First-principles data

We ran PBEsol on TbMgNi (space group Cmcm) and found that its volume is 20.6 A^3/atom.
We ran r2SCAN on Rb2B9C2N7 (space group Amm2) and found that its magnetic moment is 0.00 μB/atom.
When rhombohedral perovskite HgTiO3 (space group R-3c) is calculated with r2SCAN, the elongation of the Wulff polyhedron is 1, the flatness of the minimum-surface-energy crystal shape is 1.31, the surface area fraction of the dominant form on the equilibrium crystal shape is 34 %, the weighted surface energy γ̄ (Wulff shape) is 0.76 J/m², the formation energy E_f of 5 nm NPs is -2.015 eV atom⁻¹ and the sphericity of the equilibrium crystal shape is 0.95.
We ran r2SCAN+rVV10 on LiY2Ru (space group Fm-3m) and found that its magnetic moment is 0.00 μB/atom.
We ran HSE06 on Rb4H3Cl (space group Im-3m) and found that its computed lowest direct bandgap is 3.88 eV.
When C15 LaPt2 is calculated with PBEsol, the magnetic moment is 0.00 μB/atom.
When CeN (space group Fm-3m) is calculated with r2SCAN+rVV10, the magnetic moment is 0.33 μB/atom.
When the CdO (100) surface (space group Fm-3m) is calculated with r2SCAN+rVV10, the surface formation energy is 0.98 J/m². When CdO (Fm-3m) is measured, the mean surface energy is 0.5 J/m² (rough surface enthalpy from heat of dissolution of powder, heat of solution calorimetry).
When Pd2In3Sn (space group Pn-3m) is calculated with r2SCAN, the ΔH_f is -0.46 eV atom⁻¹.
We ran r2SCAN on ScHf10N12 (space group P3m1) and found that its ΔH_f is -1.84 eV atom⁻¹.
We ran r2SCAN+rVV10 on the (211) surface of FrPaO3 (space group Pm-3m) and found that its surface formation energy is 1.03 J/m².
We ran r2SCAN+rVV10 on Ti9Al5N5 (space group P3m1) and found that its volume is 12.8 A^3/atom.
When Nb3NiSi3 (space group C2/m) is calculated with r2SCAN, the ΔH_f is -0.70 eV atom⁻¹.
We ran r2SCAN, against HSE06's band edges on Mn_Mg in normal spinel MgAl2O4 and found that its donor transition level below the conduction band minimum is 4.76 eV.
We ran r2SCAN+rVV10 on ZnB4O7 (space group Cmcm) and found that its magnetic moment is 0.00 μB/atom.
When Si: the Si(001) surface with 1 Al, 2 O and 1 H added, structure 709ccd is calculated with PBEsol, the E − E_initial is -0.01 eV.
We ran r2SCAN on CsAu2Sn2 (space group I4/mmm) and found that its D_calc is 8.04 g/cm3, its E_hull (compound itself excluded from the hull) is 79 meV atom⁻¹, its atomization energy per atom is 3.05 eV atom⁻¹ and its density of states at the Fermi level is 0.41 per eV per atom.
When the (111) surface of LuNi2Ga (space group Fm-3m) (no spin) is calculated with r2SCAN, the work function φ is 3.27 eV.
We ran r2SCAN on TiV2Ru5Ge2 (space group P4/mbm) and found that its computed band gap E_g is 0.00 eV.
We ran PBEsol Born-Oppenheimer dynamics with relativistic knock-on kinematics on the Zn recoil in GaN under +0.5% strain and found that its minimum incident electron energy to displace an atom is 301 keV.
When SrCu2GeSe4 (space group Ama2) is calculated with r2SCAN+rVV10, the magnetic moment is 0.00 μB/atom.
When Na3Al2(PO4)3 (space group C2/c) (start: r²SCAN) is calculated with G0W0@r2SCAN, the min. E_g^dir (G0W0, r2SCAN start) is 8.94 eV and the ΔE_g (direct minus fundamental, G0W0 from r²SCAN) is 0.00 eV.
When Y2MgOs (space group Fm-3m) is calculated with r2SCAN+rVV10, the computed band gap E_g is 0.00 eV.
When BeNiF6 (space group R-3) is calculated with r2SCAN+rVV10, the ΔH_f is -2.28 eV atom⁻¹.